Crystal	Space group	Case	Theory	Remark	net magnetic moment of the simulation cell (spin only) [μB]	Maximum local spin moment [μB]
H<sub>2</sub>O<sub>13</sub>Ti<sub>6</sub>	C2/m, #12	neutral vacant hydrogen site (VH), supercell size: 42 atoms	PBEsol	-	1	0.134
Ag<sub>2</sub>HgS<sub>2</sub>SnTe<sub>2</sub>	C2, #5	substitutional thallium on the mercury site (TlHg), substitution level 1/4	r2SCAN0	doubtful	0.500	0.108
O<sub>7</sub>PbTi<sub>3</sub>	P2<sub>1</sub>/m, #11	substitutional silver on the lead site (AgPb), substitution level 1/4	r²SCAN	-	1	0.417
Al<sub>5</sub>GaN<sub>4</sub>P<sub>2</sub>	Cm, #8	substitutional germanium on the phosphorus site (GeP) (site 2 of 2), substitution level 1/8	AM05	doubtful	0.333	0.070
AsClSr<sub>2</sub>	R-3m, #166	neutral arsenic self-interstitial (As<sub>i</sub>), supercell size: 28 atoms	PBEsol	-	1	0.172
Pd<sub>5</sub>SeSn	P4/mmm, #123	substitutional manganese on the tin site (MnSn), substitution level 1/4	HSEsol	-	6.499	4.562
orthorhombic CaGe<sub>2</sub>O<sub>5</sub>	-	substitutional gold on the calcium site (AuCa), substitution level 1/4	PBEsol	-	1	0.498
Hg<sub>3</sub>Te<sub>4</sub>Zn	R3m, #160	substitutional vanadium on the zinc site, substitution level 1/4	LDA	-	2.926	3.028